First-principles data

Compound & Symmetry & Case & Method & Remark & Result \\
\hline
monoclinic In₆S₄Se₂Te₃ & Cm & at the lattice parameters of Sb₆S₄Se₂Te₃ & HSE06+D3(BJ) & - & calculated direct band gap 0.737 eV \\
tetragonal Li₂O₂Sr & I4₁/amd & - & DFT-LDA & doubtful: it includes the strain energy of another functional's geometry & ΔHf -2.31 eV per atom \\